First-principles data

Compound & Space group & System & Theory & Remark & Result \\
\hline
gaseous NiBr⁻ & - & triplet, anion of: nickel monobromide & r2SCAN-D4//ωB97X-D3(BJ) & the singlet is spin-contaminated, so the true gap is probably about twice this; a ground state's spin is unsure & electronic energy of the singlet relative to the triplet 0.28 eV \\
the reaction cyclo[CH2CH2CH2CH2CH]* → cyclo[CH2CH2CH2CHCH]* + H* on Si-terminated ZrSi2(021) (axes c < a < b) & - & - & optB88-vdW//rev-vdW-DF2 & the same calculation in rev-vdW-DF2 missed its lab check & activation barrier from the adsorbed reactant 1.46 eV \\
rutile TiO2 & - & (111) film clamped to the lattice of RuO2, space group C2/m & HSE06 on r2SCAN+rVV10 geometries & not checked against measurements & calculated band gap 3.47 eV \\
α-cristobalite SiO$_{2}$(101) with 4.9 single Si-OH groups per nm² & - & reaction O-BCl2* + H2O → O-BCl(OH)* + HCl (co-reactant's ligand exchange; following O-H* + BCl3 → O-BCl2* + HCl; the grafted B is bonded to one O of the surface), surface cell area 1.63 nm² & ωB97M-V//r2SCAN+rVV10 & r2SCAN+rVV10 missed its lab check on barriers & activation barrier (from the adsorbed state) 0.57 eV; transition-state energy (relative to the separated reactants) -0.34 eV; reverse barrier (from the adsorbed products) 0.51 eV; overall barrier (largest rise from any state to a later one, desorption included) 0.57 eV \\
rutile-structured TiO$_{2}$ with V-for-Ti and N-for-O substitutions (1 and 1, respectively, per 8-f.u. supercell) & - & stress-free monoclinic cell (Cm), most stable ordering examined, axes of the rutile prototype with a ≤ b, constant-strain values for one domain at 0 K & r2SCAN+rVV10 with PBEsol's Born charges and ε∞ & this method missed its lab check; the cell is polar, so this may be a frozen ferroelectric's response; undoped rutile TiO2 comes out much too soft & mean static permittivity 139; static permittivity along a 110; static permittivity along b 110; static permittivity along c 198 \\
(20-23) twin grain boundary in WC-structure MoP & - & - & r2SCAN meta-GGA & not checked against measurements & work of separation 3.62 J/m² \\
zinc-blende indium monophosphide & No. 216 & H interstitial, q = -1, n$_{def}$ = 1 × 10²⁰ cm⁻³, no scattering by free carriers & HSE06 (partly with r2SCAN force constants) + T-matrix and Boltzmann transport & the same calculation in r2SCAN missed its lab check on dopants that give free carriers; the defect's scattering is probably a little low; rough, as an atom is too loosely held to be harmonic; rough, as it relaxed to another structure than r2SCAN's; that move may be an artifact of one k-point & mean phonon-defect scattering rate from the force-constant change alone (0.5 THz) 1.1 ns⁻¹; mean phonon-defect scattering rate from the force-constant change alone (1 THz) 96 ns⁻¹; mean phonon-defect scattering rate from the force-constant change alone (1.5 THz) 30 ns⁻¹; mean phonon-defect scattering rate from the force-constant change alone (2 THz) 48 ns⁻¹; mean phonon-defect scattering rate from the force-constant change alone (3 THz) 36 ns⁻¹ \\
bare Ru(0001) & - & Cl atom (in ClSi; bonded to Si) of reacted SiH3Cl (split into ClSi (on Ru) and 3 × H (on Ru)), coverage 0.99 per nm² & r2SCAN ΔSCF on r2SCAN+rVV10 geometries & its lab check passed, but had no case like this; other products may be lower & core-level Cl 2p3/2 binding energy (from the Fermi level, calibrated to one measured line) 199.14 eV \\
3C-carborundum & - & O substitutional on C paired with a P substitutional on Si, charge-state-specific ground-state geometry & HSE06 hybrid DFT & the pair may not be bound; not checked against measurements & lowest principal value of the elastic dipole (positive if it expands the crystal) (charge +2, Fermi level at the valence band top) -7.8 eV; middle principal value of the elastic dipole (positive if it expands the crystal) (charge +2, Fermi level at the valence band top) -7.8 eV; highest principal value of the elastic dipole (positive if it expands the crystal) (charge +2, Fermi level at the valence band top) 13.2 eV \\
substrate-free HfO$_{2}$ film 6 cation layers thick, cut parallel to the (001) plane of the monoclinic P21/c crystal & - & 1 HCl adsorbed on each surface per 26 Å² cell & r2SCAN+rVV10 & not checked against measurements; sensitive to the arrangement of H; the k-mesh can miss a band edge & ionisation energy (mean of both faces) 7.53 eV; electron affinity (mean of both faces) 3.24 eV; calculated band gap (counting any surface states) 4.29 eV \\
the reaction CH3OH* → CH3O* + H* on Rh(111) precovered with 3.0 CH2CHCH2 per nm² & - & 1.01 nm² cell & optB88-vdW//rev-vdW-DF2 & not checked against measurements & reaction energy (each species adsorbed separately) -0.12 eV \\
ionizing electron–Mo(C$_{6}$H$_{6}$)(CO) collision producing Mo(C$_{6}$H$_{6}$) + CO⁺ + 2e in the gas phase & - & - & B2GP-PLYP-D3(BJ)//ωB97X-D3(BJ) & not checked against measurements & thermochemical threshold energy at 0 K 16.17 eV \\
loss of H⁺ and H$_{2}$O from [Fe(C$_{3}$H$_{3}$O$_{4}$)(H$_{2}$O)$_{5}$]²⁺ to give [Fe(C$_{3}$H$_{2}$O$_{4}$)(H$_{2}$O)$_{4}$]⁺ in aqueous solution & - & ligand, in any protonation state: malonate & LC-ωPBE-D3(BJ)/SMD//B3LYP-D4 with no outer waters and a literature proton hydration energy & the same calculation in ωB97M-V/SMD missed its lab check; the method's mean absolute error on like measurements is 4.1 log units & pKa at 25 °C -5.3 \\
three-Ga-backed N dangling-bond trap near the Al$_{2}$O$_{3}$-on-GaN(0001) interface & - & 1.0 Å into the GaN from interface 2, the N face, (000-1), of GaN against Al2O3, total charge +1, reaction: among the atoms of N-H + H on an anion, a step that breaks N-H, O-H, Al-O, Al-O and Al-O and forms N-H, O-Al and O-H & HISS & one path at one site in one model; the reactants have a lower arrangement; not checked against measurements & reaction energy (final less initial state) -0.79 eV \\
TaC (tantalum(IV) carbide) & No. 225 & Ge substitutional on Ta & RPBE on r2SCAN geometries & not checked against measurements & solution energy (against bulk Ge and bulk Ta) 4.49 eV \\
amorphous InGaZnO4 & - & O atom (bonded to 2 In and 1 Ga; 3.36 Å from the defect) at interstitial H (charge -1; as a hydroxyl; nearest metals Zn at 2.4 Å, In at 2.6 Å, In at 2.6 Å, Zn at 2.8 Å and In at 3.2 Å) & LAK on r2SCAN geometries & such values missed their lab check; a learned potential made the glass; it may ionize in a larger cell; metals trap two of the electrons, and in HSE06 such forms are almost never as stable as charge +1; includes a lasting rearrangement of the glass & quadrupole coupling C_Q of ¹⁷O 3.86 MHz \\
Sb in place of one Ir atom 0.7 Å below the stepped Ir(211) surface & - & Sb relaxes off the site & rev-vdW-DF2 & metastable, as the impurity lies lower away from the site & height of Sb above the clean surface's top atoms 0.32 Å; displacement of Sb from the lattice site 1.12 Å; distance from Sb to the nearest Ir 2.82 Å; Bader charge of Sb 0.61 e; largest displacement of a host atom 0.13 Å \\
diamond cubic elemental silicon & No. 227 & substitutional Ag paired with a H interstitial, charge -1, Cs symmetry, local vibrational mode: the 2nd highest of 2 & r2SCAN meta-GGA & - & share of the mode's kinetic energy (on the defect's H) 0.97; share of the mode's kinetic energy (on a Si 1.55 Å from the defect's H) 0.02; angle of the motion from a ⟨111⟩ direction (for the defect's H) 6 degrees \\
β-Si$_{3}$N$_{4}$(0001) with surface densities of 6.0 nm⁻² for NH$_{2}$ and 6.0 nm⁻² for NH & - & band of the N-H stretch of weakly hydrogen-bonded NH bonded to two Si (one mode per cell) at the reacting site after the step N-H* + Si(nPr)Cl3 → N-Si(nPr)Cl2* + HCl, 1.5 nm² supercell & rev-vdW-DF2 & not checked against measurements; the product may have lower forms & infrared intensity (per cell, field normal to the surface) 15 km/mol \\
cluster of 4 W atoms on Ta(110) & - & most stable cluster geometry obtained, surface reaction not included & DFT (PBEsol) & the same calculation in r2SCAN+rVV10 missed its lab check & binding energy per atom against isolated adatoms (positive if bound) 0.69 eV; energy to detach one atom as an isolated adatom 1.25 eV; energy per atom relative to the bulk metal 1.21 eV; binding energy per atom against free atoms (positive if bound) 7.93 eV; energy to split into adsorbed clusters of 2 and 2 atoms 1.64 eV \\
gas-phase dissociative electron attachment e⁻ + ZrCl3(OiPr) → ZrCl3 + OiPr⁻ & - & - & ωB97M-V//ωB97X-D3(BJ) & not checked against measurements & thermochemical threshold energy at 0 K 3.34 eV \\
the reaction CNH2* → NH2* + C* on Co/Si-terminated CoSi(100) & - & - & r2SCAN+rVV10//rev-vdW-DF2 & the same calculation in rev-vdW-DF2 missed its lab check; the slab's lower magnetic state isn't used & activation barrier from the adsorbed reactant 1.36 eV \\
bare Cu(111) slab & - & reaction Hf(NMe2)4 → C8H23HfN4* + H* (by C-H scission; Hf(NMe2)4 = tetrakis(dimethylamido)hafnium) at a full inhibitor layer of (dimethylamino)dimethyl(octyl)silane (bound by SiMe2(nOct)(NMe2) → SiC12H28N* + ½ H2; 1.3 per nm²), less one molecule per cell,, surface cell area 1.48 nm², p = 10 Pa & transition-state theory on rev-vdW-DF2//r2SCAN+rVV10 & not checked against measurements; with estimated vibrations & Arrhenius activation energy of the reaction from the adsorbed state (250 °C) 0.76 eV; log10 of the rate constant of the reaction from the adsorbed state in s⁻¹ (250 °C) 5.8; log10 of the reverse rate constant in s⁻¹ (250 °C) 11.1; log10 of the reaction probability per collision (250 °C) -6.0 \\
additional magnesium atom in the amorphous GeO$_{2}$ matrix & - & charge state q = 0, lowest-energy site per supercell, averaged over supercells & HSE06 on r2SCAN geometries & not checked against measurements; a learned potential made the glass & solution energy (against a free Mg atom) -4.49 eV \\
atomic I adsorbed on Si-terminated tetragonal MoSi2(112) precovered with 14.5 O per nm² & - & 1.24 nm² cell & rev-vdW-DF2 & the surface itself rearranges; the layer has a lower arrangement that the search missed; may include a further rebuilding of the surface & shortest bond from adsorbate I to surface Si 2.41 Å \\
Si$_{0.5}$Ge$_{0.5}$(100)-2×1 with one F saturating the dangling bond of each dimer atom & - & etch step F2(g) → F (on a further Si) + F (on the site's own Si and its neighbour Ge), with the surface's Si-Ge parted (the first reaction of F2 near the Si-Si back bond of (*Ge)(*GeF)(*Si)SiF), at a site with one Si that starts bonded to F at 1.59, Si at 2.35, Ge at 2.39 and Ge at 2.47 Å, 1.22 nm² cell & transition-state theory on rev-vdW-DF2//r2SCAN+rVV10 & r2SCAN+rVV10 missed its lab check on barriers; another bond may react more easily; one random arrangement of the alloy; the saddle may be that of another motion & log10 of the rate of crossing the barrier in s⁻¹ (from the gas at 1 Torr, per free site, 25 °C) 4.6; log10 of the rate of crossing the barrier in s⁻¹ (from the gas at 1 Torr, per free site, 250 °C) 4.3; log10 of the rate of crossing the barrier in s⁻¹ (from the gas at 1 Torr, per free site, 600 °C) 4.2 \\
a-In–Ga–Zn–O with cation ratio In:Ga:Zn = 2:1:3 & - & O atom (bonded to 1 In, 1 Ga and 1 Zn; 3.37 Å from the defect) at an O vacancy (charge +2; the missing O was bonded to 2 In, 1 Ga and 1 Zn; nearest metals In at 2.4 Å, In at 2.5 Å, Zn at 2.6 Å, Ga at 2.8 Å and Zn at 2.9 Å) & r2SCAN meta-GGA & not checked against measurements; a learned potential made the glass; without the cell's charged background, about 0.2 eV higher per unit of positive charge; with the core hole its sign may differ & initial-state O 1s binding-energy shift (relative to its element's mean in the defect-free film) -0.15 eV; initial-state O 1s binding-energy shift (relative to the same atom without the defect) 0.17 eV \\
Ge:Ga (Fd-3m, 3.12 at.% substitutional, N_Ga = 1.4×10²¹ cm⁻³) & - & periodically repeated neutral dopants, lattice constants fixed at the undoped r2SCAN values, no SOC, L-point conduction band edge & LAK on r2SCAN geometries & not checked against measurements & shift of the valence band edge on doping (aligned at the host's cores) 0.164 eV; spectral weight kept by the valence band edge 97 %; share of the valence band edge on Ga 4.3 %; shift of the conduction band edge on doping (aligned at the host's cores) 0.120 eV; spectral weight kept by the conduction band edge 97 %; share of the conduction band edge on Ga 2.0 % \\
Al at the Σ19 (116)[1-10] symmetric tilt grain boundary in bcc Mo & - & replacing Mo at the most compressed boundary site, coverage of one solute atom per 0.61 nm² & r2SCAN meta-GGA & this method missed its lab check & segregation energy from a substitutional site in bulk Mo (negative if bound) -0.67 eV \\
Si-doped β-Ga$_{2}$O$_{3}$ (C2/m, 2.5% of Ga sites substituted, 9.5×10²⁰ cm⁻³) & - & neutral dopant in a periodic supercell, site coordinated by 4 O, undoped r2SCAN lattice parameters, without SOC & HSE06 on r2SCAN geometries & this method missed its lab check & calculated change in the band gap (undoped host with as many electrons in jellium) -0.108 eV; rise of the absorption edge (undoped host with as many electrons in jellium) 0.978 eV; optical effective mass (undoped host with as many electrons in jellium) 0.404 m_e; unscreened plasma energy (undoped host with as many electrons in jellium) 1.80 eV \\
gas-phase reaction Ge(NMe2)4 → GeH(NMe2)3 + MeN=CH2 & - & - & r2SCAN-D4//PBE0-D3(BJ) & not checked against measurements & activation enthalpy at 298 K (one step) 281.5 kJ/mol \\
a-In-Ga-O (cation ratio In:Ga = 1:1) & - & O atom (neighbours Ga at 1.95 Å (which has 5 O), Ga at 1.96 Å (5 O), In at 2.11 Å (5 O); H at 2.26 Å; 2.26 Å from the defect) at interstitial H (charge 0; as H on metal; nearest metals In at 1.9 Å, Ga at 2.3 Å, In at 2.5 Å, Ga at 2.9 Å and In at 3.1 Å) & LAK on r2SCAN geometries & a learned potential made the glass; the structure isn't a minimum in HSE06; this form is never the stable one in HSE06 & isotropic ¹⁷O hyperfine coupling -60.0 MHz; principal ¹⁷O hyperfine value (smallest in size) -26.0 MHz; principal ¹⁷O hyperfine value (middle in size) -26.0 MHz; principal ¹⁷O hyperfine value (largest in size) -128 MHz \\